Within DFT-r2SCAN, intermetallic BaMgRhIn3 (space group Pmma, orthorhombic) is found to have a bulk modulus B0 of 47 GPa.

Within DFT-r2SCAN, the calcium platinum aluminum germanide CaPt2AlGe (space group P4/nmm, tetragonal) is found to have a bulk modulus B0 of 112 GPa.

Within DFT-r2SCAN, intermetallic TiCoRuZn (space group P4mm, tetragonal) is found to have a bulk modulus B0 of 179 GPa.

Within DFT-r2SCAN, the thallium aluminum molybdenum oxide TlAlMo2O8 (space group P-3m1, trigonal) is found to have a bulk modulus B0 of 46 GPa.